Calculated properties

crystal & space group & system & theory & calculated energy gap [eV] \\
\hline
hexagonal intermetallic BaMgCu2 & P6_3/mmc & (10-10) facet, 7.8 Å thick layer & r2SCAN & 0.0 \\